Calculated properties

Q: What does rVV10 give for Sn₃S₃Se₂Te in P3m1, trigonal?
A: The mean density of states in a window of roughly ±0.2 eV centred on E_F is 0.451 states/eV per atom.

Q: What does r2SCAN meta-GGA give for WTaCu₂ in P6̄m2, hexagonal (same cell size and shape as TiTaCu₂)?
A: The mean density of states in a window of roughly ±0.2 eV centred on E_F is 0.700 states/eV per atom, the mean carrier speed at the Fermi energy is 4.410 10⁵ m/s, the Drude plasma energy ħω_p averaged over directions is 5.574 eV, the bare in-plane plasma frequency ω_p,ab is 6.055 eV, the Drude plasma energy ħω_p along the c axis is 4.456 eV and the orientation-averaged ρλ product is 8.448 10⁻¹⁶ Ω m².

Q: What does PBEsol+SOC give for CaRhGa in P4/nmm, tetragonal?
A: The mean density of states in a window of roughly ±0.2 eV centred on E_F is 0.323 states/eV per atom.

Task: estimate the HSE06 hybrid DFT result for Pt₅Pd₃ in R3̄m, rhombohedral.
Answer: mean density of states in a window of roughly ±0.2 eV centred on E_F 1.241 states/eV per atom

Task: estimate the r2SCAN meta-GGA result for Pd₂Cu₂Zn in I4/mmm, tetragonal (same cell size and shape as Pd₂Au₂Zn).
Answer: mean density of states in a window of roughly ±0.2 eV centred on E_F 0.295 states/eV per atom

Task: estimate the HSE06 hybrid DFT result for ScInAuAl in Pmmm.
Answer: mean density of states in a window of roughly ±0.2 eV centred on E_F 0.344 states/eV per atom, arithmetic mean of the Voigt and Reuss shear moduli 51.41 GPa, Young's modulus E in the Hill approximation 130.4 GPa, Poisson's ratio (Voigt–Reuss–Hill average) 0.269, longitudinal sound speed in the polycrystalline material 4.410 km/s and v_t (polycrystal) 2.481 km/s

Task: estimate the AM05 result for MoAu₅ in Cmmm, orthorhombic (remark: not the ground state).
Answer: mean density of states in a window of roughly ±0.2 eV centred on E_F 0.802 states/eV per atom, spin polarization near the Fermi level -13.53 % and maximum local spin moment 1.632 μ_B

Q: What does optB88-vdW give for TiVMoPt in F4̄3m, cubic?
A: The mean density of states in a window of roughly ±0.2 eV centred on E_F is 1.226 states/eV per atom and the mean carrier speed at the Fermi energy is 2.300 10⁵ m/s.

Q: What does r2SCAN meta-GGA give for HfCu₄Au in F4̄3m, cubic (same cell size and shape as HfNi₄Au)?
A: The mean density of states in a window of roughly ±0.2 eV centred on E_F is 0.492 states/eV per atom, the Drude plasma energy ħω_p averaged over directions is 4.578 eV and the orientation-averaged ρλ product is 10.45 10⁻¹⁶ Ω m².

Q: What does GGA-PBEsol give for Cu7Si in Fm-3m (+0.5% uniaxial strain along [110])?
A: The mean density of states in a window of roughly ±0.2 eV centred on E_F is 0.278 states/eV per atom, the E(ε) − E(0) is 0.155 meV atom⁻¹ and the uniaxial stress σ (positive in tension) is 0.859 GPa.

Q: What does DFT-LDA give for rock-salt GaTe in Fm-3m (-1% uniaxial strain along [111])?
A: The mean density of states in a window of roughly ±0.2 eV centred on E_F is 0.378 states/eV per atom, the mean carrier speed at the Fermi energy is 12.02 10⁵ m/s, the E(ε) − E(0) is 0.365 meV atom⁻¹ and the uniaxial stress σ (positive in tension) is -0.513 GPa.

Task: estimate the GGA-PBEsol result for CaPt₂BP in I4mm, tetragonal (same cell size and shape as CaCo₂BP).
Answer: mean density of states in a window of roughly ±0.2 eV centred on E_F 0.303 states/eV per atom, Drude plasma energy ħω_p averaged over directions 5.091 eV, bare in-plane plasma frequency ω_p,ab 4.019 eV, Drude plasma energy ħω_p along the c axis 6.742 eV, orientation-averaged ρλ product 12.75 10⁻¹⁶ Ω m² and basal-plane resistivity scaling figure of merit (ρ_0λ) 18.23 10⁻¹⁶ Ω m²

Task: estimate the BEEF-vdW result for NiPdZn₂As₂ in P4̄m2, tetragonal (-1.5% strain applied along the [100] axis).
Answer: mean density of states in a window of roughly ±0.2 eV centred on E_F 0.368 states/eV per atom, E(ε) − E(0) 0.461 meV atom⁻¹ and uniaxial stress σ (positive in tension) -0.766 GPa

Q: What does r2SCAN meta-GGA give for MgScAu2Si2 in P-6m2?
A: The mean density of states in a window of roughly ±0.2 eV centred on E_F is 0.313 states/eV per atom.

Q: What does r2SCAN+SOC give for LaIr₂Al₂ in I4/mmm, tetragonal?
A: The mean density of states in a window of roughly ±0.2 eV centred on E_F is 0.504 states/eV per atom.

Q: What does GGA-PBEsol give for Ti₂Nb₃CN₄ in P6̄m2, hexagonal?
A: The mean density of states in a window of roughly ±0.2 eV centred on E_F is 0.536 states/eV per atom, the arithmetic mean of the Voigt and Reuss shear moduli is 114.8 GPa, the Young's modulus E in the Hill approximation is 305.2 GPa, the elastic tensor component C11 is 545.1 GPa, the elastic tensor component C12 is 184.7 GPa and the elastic tensor component C13 is 117.0 GPa.